## CsBe2Cl5 in C2
PBEsol results
remark: doubtful
hole effective mass mh* harmonically averaged over directions: 1.982 mₑ

## Sn3SiO8 in Immm
PBEsol+D3(BJ) results
hole effective mass mh* harmonically averaged over directions: 1.379 mₑ

## SrCd2F6 in P-31m
PBEsol results
hole effective mass mh* harmonically averaged over directions: 3.630 mₑ
Hill shear modulus: 18.75 GPa
isotropic Young's modulus in the Voigt–Reuss–Hill (VRH) scheme: 50.97 GPa
stiffness matrix element C11: 97.45 GPa
stiffness matrix element C12: 61.59 GPa

## ordered Cs0.25Rb0.75HSe in P1
HSE06 results
hole effective mass mh* harmonically averaged over directions: 0.990 mₑ
ΔE_mix vs. P-1 CsHSe and P-1 RbHSe: 3.696 meV atom⁻¹

## Sr2AuAs in R-3m
PBEsol results
remark: doubtful: the gap is so narrow that the bands may be inverted
hole effective mass mh* harmonically averaged over directions: 0.364 mₑ

## InAl5P6 in P3m1
LAK results
hole effective mass mh* harmonically averaged over directions: 0.455 mₑ

## BeHg3S4 in I-42m
rVV10 results
remark: doubtful: the gap is so narrow that the bands may be inverted
hole effective mass mh* harmonically averaged over directions: 0.108 mₑ

## La1 N1 O1 Sr1 in R3m
r²SCAN results
remark: doubtful
hole effective mass mh* harmonically averaged over directions: 1.766 mₑ